Task: estimate the r²SCAN result for LaPtIn3 (space group Fmm2).
Answer: atomic volume 24.9 Å³/atom

Q: What does r²SCAN+D3(BJ) give for ScTeBr (space group C2/m)?
A: The atomic volume is 34.9 Å³/atom.